orthorhombic In2Hf (Cmcm, no. 63)
functional: DFT-r2SCAN
average imaginary part of the interband relative permittivity (800–2500 nm): 34

Y8Ru3Au2 (Cmmm)
functional: DFT-r2SCAN
average imaginary part of the interband relative permittivity (800–2500 nm): 30

V2InC (P63/mmc)
functional: DFT-r2SCAN
average imaginary part of the interband relative permittivity (800–2500 nm): 24

orthorhombic Ga9Ru2Ca3 (Immm, no. 71)
functional: DFT-r2SCAN
average imaginary part of the interband relative permittivity (800–2500 nm): 35

epsilon carbide (Fe3C)
functional: DFT-r2SCAN
average imaginary part of the interband relative permittivity (800–2500 nm): 37

Y8C3O (R-3m)
functional: r2SCAN+rVV10
average imaginary part of the interband relative permittivity (800–2500 nm): 15

Y2RhAgC (P4/mmm)
functional: DFT-r2SCAN
average imaginary part of the interband relative permittivity (800–2500 nm): 22

tetragonal Sn3InPt12 (P4/mmm, no. 123)
functional: DFT-r2SCAN
average imaginary part of the interband relative permittivity (800–2500 nm): 25

tetragonal TaHfC2 (P4/mmm, no. 123)
functional: DFT-r2SCAN
average imaginary part of the interband relative permittivity (800–2500 nm): 7.9

tetragonal Ag3Pd (I4/mmm, no. 139)
functional: DFT-r2SCAN
average imaginary part of the interband relative permittivity (800–2500 nm): 7.5

orthorhombic Cu4La3Ge4 (Immm, no. 71)
functional: DFT-r2SCAN
average imaginary part of the interband relative permittivity (800–2500 nm): 16

HoMoC2 (Pnma)
functional: DFT-r2SCAN
average imaginary part of the interband relative permittivity (800–2500 nm): 25

ZrNi5P (P4/mmm)
functional: DFT-r2SCAN
average imaginary part of the interband relative permittivity (800–2500 nm): 35

rhombohedral Al8TaHf3 (R3m, no. 160)
functional: DFT-r2SCAN
average imaginary part of the interband relative permittivity (800–2500 nm): 35

NbRhPd2 (I4/mmm)
functional: DFT-r2SCAN
average imaginary part of the interband relative permittivity (800–2500 nm): 37

tetragonal Al5IrZr (P4/mmm, no. 123)
functional: DFT-r2SCAN
average imaginary part of the interband relative permittivity (800–2500 nm): 20

Mg4Pt2Ag3 (C2/m)
functional: DFT-r2SCAN
average imaginary part of the interband relative permittivity (800–2500 nm): 41

WCoNi2 (I-4m2)
functional: DFT-r2SCAN
average imaginary part of the interband relative permittivity (800–2500 nm): 37

orthorhombic NiVP2 (Pnma, no. 62)
functional: DFT-r2SCAN
average imaginary part of the interband relative permittivity (800–2500 nm): 31

tetragonal In2NiMg2 (I41/amd, no. 141)
functional: DFT-r2SCAN
average imaginary part of the interband relative permittivity (800–2500 nm): 33

Ti2NbV2B6 (Cmmm)
functional: DFT-r2SCAN
average imaginary part of the interband relative permittivity (800–2500 nm): 39

Sr2PtAlO6 (P-1)
functional: DFT-r2SCAN
average imaginary part of the interband relative permittivity (800–2500 nm): 0.30

tetragonal Ni5HfSc4 (P4/mmm, no. 123)
functional: DFT-r2SCAN
average imaginary part of the interband relative permittivity (800–2500 nm): 13

tetragonal AlCu2Pt6 (P42/mnm, no. 136)
functional: DFT-r2SCAN
average imaginary part of the interband relative permittivity (800–2500 nm): 72

tetragonal Pt6PaLi (P4/mmm, no. 123)
functional: DFT-r2SCAN
average imaginary part of the interband relative permittivity (800–2500 nm): 28

InTe2 (Cmcm)
functional: r2SCAN+rVV10
average imaginary part of the interband relative permittivity (800–2500 nm): 15

UNiC2 (P4/nmm)
functional: DFT-r2SCAN
average imaginary part of the interband relative permittivity (800–2500 nm): 35

monoclinic Sn2GaCa2 (C2/m, no. 12)
functional: DFT-r2SCAN
average imaginary part of the interband relative permittivity (800–2500 nm): 26

VMnFe2 (P4/mmm)
functional: DFT-r2SCAN
average imaginary part of the interband relative permittivity (800–2500 nm): 44

tetragonal ordered Zr0.5Ti0.5Cu2 (P4/mmm, no. 123)
functional: DFT-r2SCAN
average imaginary part of the interband relative permittivity (800–2500 nm): 35

La2P3 (R-3m)
functional: DFT-r2SCAN
average imaginary part of the interband relative permittivity (800–2500 nm): 19

TaWB3 (Cmcm)
functional: DFT-r2SCAN
average imaginary part of the interband relative permittivity (800–2500 nm): 58